Within HSE06, CuAsF6 in Fm-3m is found to have an electronic part of the relative permittivity (εel) of 3.08, a refractive index of 1.76, a birefringence of 0.000, a reflectance in the transparent region below the gap of 0.075 and an αe of 11.5 Å³ per formula unit.

NbVO4 in C2/m was studied in HSE06, where its electronic part of the relative permittivity (εel) equals 4.60, its refractive index equals 2.15, its birefringence equals 0.084, its reflectance in the transparent region below the gap equals 0.133 and its αe equals 10.0 Å³ per formula unit.